DFT-PBEsol run on Zr2TiPt4Si4 (zirconium titanium platinum silicide) (Immm, #71) finished: longitudinal speed of sound in a polycrystal = 5.443 km/s, transverse speed of sound in a polycrystal = 2.891 km/s, elastic Debye temperature = 383.3 K
HSE12 run on Ni3Ti-type Pt3Ti, Sc_Pt (site 1 of 2), 1-in-24 replacement finished: density of states within about 0.4 eV of the Fermi level = 0.246 states/eV per atom
PET-OMAD-S (machine-learned potential) run on CdHgZn2Te4 (P-4m2) finished: shear modulus (Hill average) = 17.19 GPa, Young's modulus (Hill average) = 45.57 GPa, elastic constant C11 = 70.67 GPa, elastic constant C12 = 22.15 GPa, elastic constant C13 = 37.27 GPa, elastic constant C33 = 58.13 GPa
rVV10 run on Nb2WReSe8 (niobium tungsten rhenium selenide) (Pmm2, #25), Bi_Re, 1-in-4 replacement (remark: doubtful) finished: net spin moment of the cell = 0.000 μB